{"compound": "KNaZn₂P₂", "space_group": "P4mm", "method": "PET-OMat-S (machine-learned potential)", "compression modulus [GPa]": 24}
{"compound": "In₅GaAs₃PSb₂", "space_group": "P1", "method": "MACE-MPA-0+D3(BJ) (machine-learned potential)", "compression modulus [GPa]": 56}
{"compound": "MgZnGeSe₄", "space_group": "I4̄", "method": "GGA-PBEsol", "compression modulus [GPa]": 37}
{"compound": "Bi2Se2Te", "space_group": "Immm", "method": "GGA-PBEsol", "compression modulus [GPa]": 24}
{"compound": "Be₄SeO₇", "space_group": "F4̄3m", "method": "GGA-PBEsol", "compression modulus [GPa]": 190}
{"compound": "Y₄InZn", "space_group": "P4/mmm", "method": "GGA-PBEsol", "compression modulus [GPa]": 54}
{"compound": "Zn5SSe3Te", "space_group": "R3m", "method": "SevenNet-l3i5 (machine-learned potential)", "compression modulus [GPa]": 56}
{"compound": "Ni₄Ag", "space_group": "R3̄m", "method": "GGA-PBEsol", "compression modulus [GPa]": 194}
{"compound": "LiSbTe2", "space_group": "R-3m", "method": "GGA-PBEsol", "compression modulus [GPa]": 35}
{"compound": "MgY₂Te₄", "space_group": "R3̄m", "method": "PET-MAD-S 1.6+D3(BJ) (machine-learned potential)", "compression modulus [GPa]": 29}
{"compound": "YSO", "space_group": "Cmce", "method": "PET-MAD-S 1.6+D3(BJ) (machine-learned potential)", "compression modulus [GPa]": 106}
{"compound": "Al3NPAs", "space_group": "Imm2", "method": "r²SCAN", "compression modulus [GPa]": 107}